{"formula": "InGaSeTe", "sg": "Cm", "case": "sheet, 1 layer", "xc": "LDA", "cleaving energy [J m-2]": 0.31}
{"formula": "In2SeS", "sg": "P-3m1", "case": "sheet, 2 layers", "xc": "SevenNet-0+D3(BJ) (machine-learned potential)", "cleaving energy [J m-2]": 0.32}
{"formula": "CdZnCl4", "sg": "C2/m", "case": "sheet, layer count 1", "xc": "PBEsol+D3(BJ)", "cleaving energy [J m-2]": 0.33}
{"formula": "Sb2STe2", "sg": "R3m", "case": "sheet, 1 layer", "xc": "PBE+D3(BJ)", "cleaving energy [J m-2]": 0.49}
{"formula": "Mo4S5SeTe2", "sg": "Cm", "case": "sheet, layer count 2", "xc": "LDA", "cleaving energy [J m-2]": 0.32}
{"formula": "boron nitride", "sg": "P-6m2", "case": "sheet, layer count 1", "xc": "rev-vdW-DF2", "cleaving energy [J m-2]": 0.36}
{"formula": "BiSbTe3", "sg": "P2/m", "case": "sheet, layer count 2", "xc": "LDA", "remark": "doubtful: differences from other cells or methods may come from unequal k-meshes, smearings or other settings", "cleaving energy [J m-2]": 0.37}
{"formula": "BiSb3Se2Te4", "sg": "Cm", "case": "sheet, layer count 2", "xc": "r2SCAN+D3(BJ)", "cleaving energy [J m-2]": 0.32}
{"formula": "1T-SnSe2", "sg": "P-3m1", "case": "sheet, 2 layers", "xc": "PBE+D3(BJ)", "cleaving energy [J m-2]": 0.37}
{"formula": "Hf4TiSe10", "sg": "C2/m", "case": "sheet, layer count 1", "xc": "PBE+D3(BJ)", "cleaving energy [J m-2]": 0.45}
{"formula": "SnGeSSe3", "sg": "Cm", "case": "sheet, 4 layers", "xc": "PET-OMAD-S+D3(BJ) (machine-learned potential)", "cleaving energy [J m-2]": 0.63}
{"formula": "SnGeS2", "sg": "Pmc2_1", "case": "sheet, layer count 3", "xc": "rVV10", "cleaving energy [J m-2]": 0.60}
{"formula": "SnHfO3", "sg": "R-3", "case": "sheet, layer count 2", "xc": "rev-vdW-DF2", "cleaving energy [J m-2]": 0.19}
{"formula": "Sn2Ge2Se3Te", "sg": "Pm", "case": "sheet, 1 layer", "xc": "rev-vdW-DF2", "cleaving energy [J m-2]": 0.49}
{"formula": "gamma-gallium(II) selenide", "case": "sheet, layer count 3", "xc": "MACE-MPA-0+D3(BJ) (machine-learned potential)", "cleaving energy [J m-2]": 0.34}
{"formula": "InS", "sg": "P63/mmc", "case": "sheet, 3 layers", "xc": "PBE+D3(BJ)", "cleaving energy [J m-2]": 0.30}